Ni5O6 (Cm) by r2SCAN+U → mass per unit volume 5.97 g/cm³, total DOS at the Fermi energy 0.076 per eV per atom
RbAuO (Pnma) by r2SCAN+rVV10 → mass per unit volume 6.42 g/cm³, E<sub>coh</sub> 3.36 eV atom⁻¹
Tl<sub>4</sub>GdTe<sub>3</sub> (I4/mcm) by r2SCAN+rVV10 → mass per unit volume 9.04 g/cm³, signed distance to the hull of all other phases (positive above) 117 meV per atom, E<sub>coh</sub> 3.28 eV atom⁻¹, total DOS at the Fermi energy 0.51 per eV per atom
HgZrF<sub>6</sub> (I4<sub>1</sub>22) by r2SCAN meta-GGA → mass per unit volume 6.72 g/cm³, E<sub>coh</sub> 4.53 eV atom⁻¹
CrNi<sub>4</sub>Cu<sub>2</sub>Si (I4/mmm) by DFT (PBE) → mass per unit volume 8.03 g/cm³, signed distance to the hull of all other phases (positive above) 131 meV per atom, E<sub>coh</sub> 4.45 eV atom⁻¹, total DOS at the Fermi energy 0.79 per eV per atom
LiMoF<sub>4</sub> (Pbcn) by r2SCAN+U → mass per unit volume 4.18 g/cm³, signed distance to the hull of all other phases (positive above) 12 meV per atom
CsGdSnS<sub>4</sub> (P2<sub>1</sub>) by r2SCAN+rVV10 → mass per unit volume 4.36 g/cm³, signed distance to the hull of all other phases (positive above) 16 meV per atom, E<sub>coh</sub> 4.43 eV atom⁻¹
TlCoF<sub>6</sub> (Fm-3m) by r2SCAN+U → mass per unit volume 4.67 g/cm³, signed distance to the hull of all other phases (positive above) 59 meV per atom